First-principles data

When an F atom (bonded to Cl, and to Mg of the surface; one of 2 alike) of intact adsorbed ClF3 on bare MgO(100) surface (coverage = 0.71/nm2) is calculated with r2SCAN+rVV10 (remark: at best metastable, as a reacted form is lower), the F-Cl bond distance is 1.86 angstrom, the F(adsorbate)-Mg(surface) bond distance is 2.05 angstrom and the vertical distance above the highest heavy atom of the adsorbate-free surface is 2.1 angstrom.
We ran transition-state theory with Eckart tunneling on ωB97M-V//ωB97X-D3(BJ) on the protonolysis reaction MoBr4 + (CH3)3CNH2 → Mo((CH3)3CNH)Br3 + HBr in the gas phase (remark: this method missed its lab check on rates) and found that its log10 of the high-pressure-limit rate constant (cm³ molecule⁻¹ s⁻¹) at 100 °C is -20.3, its log10 of the high-pressure-limit rate constant (cm³ molecule⁻¹ s⁻¹) at 200 °C is -19.2, its log10 of the high-pressure-limit rate constant (cm³ molecule⁻¹ s⁻¹) at 300 °C is -18.4 and its log10 of the high-pressure-limit rate constant (cm³ molecule⁻¹ s⁻¹) at 400 °C is -17.8.
When the Ba-vacancy pair (Ba_Hf–V_O) in monoclinic hafnium oxide in P2_1/c (charge state -1, total spin 1/2, O site with CN = 3 (avg. O–Hf 2.08 Å), point group ≈ C1) is calculated with HSE06 hybrid DFT, the total spin-up minus spin-down population of the Ba atoms is 0.17 electrons, the total spin-up minus spin-down population of the Hf atoms is 0.53 electrons and the total spin-up minus spin-down population of the O atoms is 0.30 electrons.
We ran r2SCAN meta-GGA on the F-Ta pair (F_O–Ta_Hf) in ordered Hf0.5Zr0.5O2 in Pc (polar o-phase, (001) planes stacked Hf/Zr/Hf/Zr, q = -2, O site with 2 × d(Hf–O) of 2.13–2.25 Å and 2 × d(Zr–O) of 2.13–2.26 Å) (remark: such values missed their lab check, which had only other elements) and found that its Zr 3d binding energy shift relative to defect-free bulk in the initial-state approximation (single atom 2.8 Å from the defect centre) is -0.21 eV, its Zr 3d binding energy shift relative to defect-free bulk in the initial-state approximation (single atom 3.0 Å from the defect centre) is -0.14 eV, its Zr 3d binding energy shift relative to defect-free bulk in the initial-state approximation (single atom 3.4 Å from the defect centre) is -1.02 eV and its Zr 3d binding energy shift relative to defect-free bulk in the initial-state approximation (single atom 4.4 Å from the defect centre) is -0.87 eV.
We ran DD-PBE0 on HSE06 geometries on the N-O pair (N_O–O_N) in sinoite (disilicon dinitride oxide) (charge +1, spin 1/2, about C1 symmetry, nucleus: N with 3 Si at 1.71 to 1.73 Å, 2.76 Å from the atom with the most spin) and found that its ¹⁴N isotropic hyperfine coupling constant is 1.67 MHz, its dipolar hyperfine coupling T of ¹⁴N (A∥ = A_iso + 2T) is 1.78 MHz, its ¹⁴N nuclear quadrupole coupling constant is -2.05 MHz and its net unpaired spin inside the atomic Voronoi polyhedron is 0.028 electrons.
We ran CCSD(T) with measured sublimation enthalpies and rev-vdW-DF2's formation energy of the solid on the reaction Sc(Me-amd)Cp2(g) + 2 SiHCl3(g) → ScSi(s) + SiCl4(g) + 5/2 CpH(g) + 1/4 C2H2(g) + HCN(g) + 5/4 H2(g) + 1/2 N2(g) + 2 HCl(g) (Me-amd: N,N'-dimethylacetamidinate) and found that its change in enthalpy on reaction, ΔH, at 298 K is 6.72 eV.
We ran optB86b-vdW on a bilayer of HfSSe (S-Hf-Se from the bottom) on SnS2 in AbC AbC stacking (sites lettered from the bottom, anions in capitals, strained to a common lattice) (remark: not checked against measurements) and found that its electrostatic potential difference (vacuum above minus vacuum below) is 63.7 mV, its interlayer shear mode (SM) frequency for rigid layers is 17.4 cm-1 and its interlayer breathing mode frequency in the rigid-layer approximation is 31.8 cm-1.
When Pt-for-W substitution in amorphous Ru46W28N26 (average over sites) is calculated with PBEsol on r2SCAN geometries (remark: not checked against measurements; a learned potential made the glass; only 2 sites gave a value), the substitution energy with bulk Pt and bulk W as reference states is 1.41 eV.
We ran optB88-vdW//rev-vdW-DF2 on the reaction Rh(chd)* + O* → Rh* + cyclo[CH(O)CHCH2CH2CHCH]* on Rh(100) (chd: 1,3-cyclohexadiene) (remark: the same calculation in rev-vdW-DF2 missed its lab check; the saddle is only one stage's, and another may be higher; a lower path, on which other bonds change too, may exist; the barrier may be too low, as DFT didn't follow the whole path; the barrier may be far too high, as the path may not begin at the reactant's lowest pose; DFT didn't follow the whole path) and found that its energy barrier measured from the isolated adsorbed reactants is 1.53 eV.
We ran r2SCAN-D4//ωB97X-D3(BJ) on the gas-phase dissociative electron attachment e⁻ + CoH(cod) → Co(cod)⁻ + H (cod: 1,5-cyclooctadiene) (remark: not checked against measurements; a ground state's spin is unsure) and found that its E_th (thermochemical, 0 K) is 2.32 eV.
When the aqueous cleavage of the Si-N bond of SiH(OH)2-NHSiH3 (a cluster model of silicon nitride) by water (helped by NH3) (3 further explicit waters, etchant at 1 mol/L, associative path) is calculated with ωB97M-V/SMD//B3LYP-D4 (remark: this method missed its lab check), the reactant complex (RC) electronic energy relative to infinitely separated reactants is -45.3 kJ/mol, the E_elec rel. to isolated reactants (TS1, Si-O formation/H transfer) is -13.2 kJ/mol, the first-intermediate (adduct) electronic energy relative to the free reactants is -38.8 kJ/mol, the electronic energy of TS2 (H transfer) relative to the separated reactants is -12.8 kJ/mol, the ΔE_el(separated reactants → adduct IM2) is -46.6 kJ/mol and the ΔE(TS3, Si–N cleavage) relative to isolated reactants is -42.8 kJ/mol.
When a freestanding nanowire (growth direction [100], diameter 0.76 nm) of hafnium nitride in Fm-3m (wire stoichiometry Hf9N9, 18 atoms in the 1D unit cell) is calculated with r2SCAN meta-GGA, the density of states at the Fermi level is 0.530 states/(eV atom).